Computed values

aqueous [Fe(C2H5O7P2)(OH)(H2O)3]⁻ ion, octahedral, sextet, ligand bound by 2 phosphoryl O, protonated at alcohol O and phosphoryl O; ligand, in any protonation state: 1-hydroxyethane-1,1-diphosphonate
functional: ωB97M-V/SMD//B3LYP-D4 with no outer waters
lowest Wiberg bond order from Fe to the ligand's phosphoryl O: 0.34
highest Wiberg bond order from Fe to the ligand's phosphoryl O: 0.38
Wiberg index for the iron–hydroxide bond: 0.56
iron–water Wiberg bond order (WBO): 0.16